{"formula": "Cd4Se2STe", "sg": "Cm, no. 8", "xc": "LAK", "remark": "doubtful: it includes the strain energy of another functional's geometry", "energy relative to the composition-weighted average of Cd4Se3Te and Cd4S3Te in their Cm forms [meV/atom]": 4.147}